DFT results

Calculations on cubic LiNaF₂ [Fd-3m, no. 227] with r²SCAN yield a r²SCAN percentage of the remaining modes' thermal expansion offset at 300 K by modes that stiffen with increasing volume of 0.0 %.